Calculated properties

According to r2SCAN, YO2 in #12 has an average distance from the Y site to its 7 nearest neighbors of 2.330 Å.